1. Al2InB3P3Sb3 (space group P31m): PBEsol bulk modulus B0 86 GPa
2. W4Mo (space group I4/m), Pb substituting for Mo, 1 in 5: rev-vdW-DF2 mean density of states in a window of roughly ±0.4 eV centred on EF 0.490 states/eV per atom
3. (1 1 0)-oriented Ti2CrCo surface (space group Fm-3m, cubic), 6.3 Å film: vdW-DF-C09 total magnetic moment per atom 0.4 μB per atom
4. Rb3RhCl2F4 (space group C2/m): HLE17 (remark: doubtful) conduction-band effective mass 6.91 m_e
5. Ti2Fe2CoIrIn2 (space group P-4m2, tetragonal): RPA@r2SCAN enthalpy of mixing ΔH_mix from the F-43m end members TiFeIrIn and TiFeCoIn 4.534 meV atom⁻¹
6. HfPdAu2 (space group Pmmn, orthorhombic): r2SCAN+rVV10+SOC mean density of states in a window of roughly ±0.4 eV centred on EF 0.384 states/eV per atom
7. La2Y3LuO9 (space group P3m1, trigonal), point defect V(Y)^{0} (site 3 of 3), 45-atom cell, from the pure elements: r2SCAN E_form 13.7 eV
8. hashemite (BaCrO4), vanadium-for-Cr substitution, 1 in 8: HSE06 a-axis length 9.111 Å, b 5.624 Å, unit-cell parameter c 7.367 Å, average distance from the dopant site to its 4 nearest neighbors 1.704 Å, ΔV_atom/V_atom 0.815 %
9. (0 1 0)-oriented Ba2ThCu2S5 surface (space group C2/m, monoclinic), 6.1 Å film: PBEsol surface energy per unit area 0.9 J/m2
10. (1 0 0)-oriented PdCo2Ge2 surface (space group P4/mbm, tetragonal), 10.2 Å film: r2SCAN (remark: doubtful) surface energy per unit area 1.5 J/m2
11. Ag2Ga2STe3 (space group C2): PBEsol calculated E_gap 0.4 eV
12. Ca2IrO4 (space group Cmmm, orthorhombic), point defect V(O)^{0} (5-fold site), 28-atom cell: MS-B86bl mean density of states in a window of roughly ±0.4 eV centred on EF 0.460 states/eV per atom
13. Ba4PtPdBr2 (space group P2/m, monoclinic): HSE06 mean density of states in a window of roughly ±0.4 eV centred on EF 0.486 states/eV per atom
14. (1 0 0)-oriented FeCo3Pd3 surface (space group Imm2, orthorhombic), 5.3 Å film: LDA total magnetic moment per atom 1.3 μB per atom
15. Li2ZnGeS4 (space group Pc, monoclinic), point defect In(Ge), 1 in 4: r2SCAN calculated widest band gap in the vicinity of the Fermi level 3.003 eV, calculated HOMO-LUMO gap 0.000 eV [experiment: undoped Li2ZnGeS4 (β, monoclinic, Pc): band gap = 3.49 eV]
16. Mn2Al (space group I4/mmm), Re substituting for Mn, 1 in 18: r2SCAN+rVV10 mean density of states in a window of roughly ±0.4 eV centred on EF 0.760 states/eV per atom
17. Rb2YScS4, (11-20) film, about 8 Å thick, with K for the outermost Rb: HSE12 E_vac − E_VBM 5.4 eV
18. Pt5NiCu6 (space group Immm, orthorhombic), point defect V(Pt)^{0} (site 3 of 3), 36-atom cell: r2SCAN mean radial shift ⟨Δr⟩ of the defect's first neighbours (negative if inward) -0.048 Å, maximum change in position of a host atom 0.108 Å
19. RhAgP2O8 (space group C2/m): PBEsol total magnetic moment per atom 0.0 μB per atom
20. (11-20)-oriented In4PSb3 surface (space group R3m, rhombohedral), 11.2 Å film: PBEsol CBM depth below vacuum 4.1 eV
21. Pt8CuAg3Ga4 (space group Immm): SG4 mean density of states in a window of roughly ±0.4 eV centred on EF 0.274 states/eV per atom
22. (1 0 0)-oriented LaPd2Ga2 surface (space group P4/nmm, tetragonal), 6.6 Å film: PBEsol surface energy per unit area 1.2 J/m2
23. Nb2Mn3Rh (space group P63/mmc, hexagonal), point defect Cu(Rh), 1 in 6: r2SCAN mean density of states in a window of roughly ±0.4 eV centred on EF 0.976 states/eV per atom
24. (10-10)-oriented TiNb2Zn6 surface (space group P6/mmm, hexagonal), 12.6 Å film: PBEsol mean density of states in a window of roughly ±0.2 eV centred on EF 0.776 states/eV per atom
25. Nb2CN (space group Imm2, orthorhombic): SOGGA mean density of states in a window of roughly ±0.4 eV centred on EF 0.487 states/eV per atom, enthalpy of mixing ΔH_mix from the P-6m2 end members NbN and NbC -37.73 meV atom⁻¹
26. (3 1 1)-oriented body-centered cubic Au surface, 3.4 Å film: HSE06 (remark: doubtful: it includes the strain energy of another functional's geometry) surface energy per unit area 1.0 J/m2 [experiment: Au (Fm-3m): mean surface energy = 1.41 J/m² (near melting point)]
27. Zr2SSe3 (space group Pmn21), sheet, 4 layers: HSEsol (remark: doubtful) E_vac − E_VBM 6.1 eV
28. Ir2Cu3Al5 (space group C2/m, monoclinic): r2SCAN+D3(BJ) mean density of states in a window of roughly ±0.4 eV centred on EF 0.283 states/eV per atom
29. wolframite InNbO4, point defect Re(Nb), 1 in 4: HSE12s calculated HOMO-LUMO gap 2.080 eV, total magnetic moment per cell 2 μB, maximum spin magnetic moment on a single atom 1.739 μB
30. (1 1 0)-oriented VRu3Si2 surface (space group P4/mmm, tetragonal), 4.1 Å film: r2SCAN mean density of states in a window of roughly ±0.2 eV centred on EF 0.788 states/eV per atom, spin polarization near EF -4.67 %, maximum spin magnetic moment on a single atom 0.118 μB
31. Si2SeS (space group P1, triclinic): r2SCAN+rVV10 harmonic average of the effective mass of holes over crystal directions 0.621 m_e, enthalpy of mixing ΔH_mix from the Cmc21 end members SiSe and SiS 1.210 meV atom⁻¹
32. Mg2Si (space group Fm-3m): MS-PBEl 50th-percentile optical transition energy 3.144 eV